Computed values

Compound	Symmetry	Functional	Result
Ni$_6$Si$_2$B	P-62m	DFT (r2SCAN)	crystal density 7.73 g cm⁻³; E$_{coh}$ 5.29 eV atom⁻¹; DOS at E$_F$ 0.414 per eV per atom
CaCr$_2$Se$_4$	Imma	DFT (r2SCAN)	formation energy per atom -1.21 eV atom⁻¹
LiFe$_2$P$_2$	P-4m2	DFT (r2SCAN)	average volume per atom 17.3 Å3/atom
Mn$_4$PdCu	P4/mmm	DFT (r2SCAN)	formation energy per atom -0.22 eV atom⁻¹
CeOsGa	C2/m	DFT (r2SCAN)	formation energy per atom -0.49 eV atom⁻¹
Bi$_{25}$O$_{24}$Cl$_{27}$	Cm	r2SCAN+rVV10	formation energy per atom -1.46 eV atom⁻¹
MgTe$_2$	Pnnm	DFT-PBE	total magnetic moment per atom 0.00 Bohr magnetons per atom
Sr$_2$GdOsO$_6$	C2/m	DFT (r2SCAN)	crystal density 7.28 g cm⁻³; decomposition energy ΔE$_d$ (compound minus competing phases) 6 meV/atom; E$_{coh}$ 5.97 eV atom⁻¹